Computed values

compound; symmetry; functional; result
NaMnS2; I-42d; r2SCAN meta-GGA; "maximum altermagnetic splitting ΔE_max 0.20 eV; average altermagnetic spin splitting 0.039 eV; E(lowest non-altermagnetic order) − E(lowest altermagnetic order) 10.4 meV per magnetic atom"
Rb₂PdS₆; Pccm; r2SCAN+rVV10; calculated minimum direct band gap 1.15 eV
Eu2HClF2; Pmn21; r2SCAN meta-GGA; magnetic moment per atom 2.33 Bohr magnetons per atom
H₂SeCl₂O₄; Cm; r2SCAN+D4; V/N 15.5 Å3/atom
BaBeSi₂O₆; P2₁/c; r2SCAN meta-GGA; "density 3.68 g/cm^3; cohesive energy (E_coh) 6.38 eV/atom"
BeCrF3; Pm-3m; r2SCAN meta-GGA; magnetic moment per atom 0.00 Bohr magnetons per atom
Mg2MnO4; Imma; r2SCAN meta-GGA; V/N 10.2 Å3/atom
Cr2OF3; C2/c; r2SCAN+U; V/N 11.6 Å3/atom
K₃Au₄Te₄; P6̄m2; r2SCAN meta-GGA; formation energy -0.61 eV/atom
CoPO₃F; P6₃mc; r2SCAN+U+rVV10; magnetic moment per atom 0.00 Bohr magnetons per atom
Nb4Al4Si2C9; P-3m1; r2SCAN meta-GGA; formation energy -0.35 eV/atom
sodium hexafluoronickelate(III); C2/m; r2SCAN+U; calculated E_gap 0.87 eV
HfMoTe₂S₂; P3m1; r2SCAN meta-GGA; "density 6.36 g/cm^3; cohesive energy (E_coh) 4.79 eV/atom; DOS at EF 0.094 per eV per atom"
NaFePO4; Pnma; r2SCAN meta-GGA; formation energy -2.17 eV/atom
CaOs₂B₂; Fddd; r2SCAN meta-GGA; formation energy -0.30 eV/atom
LiCaVO₄; Cmcm; r2SCAN+U; magnetic moment per atom 0.00 Bohr magnetons per atom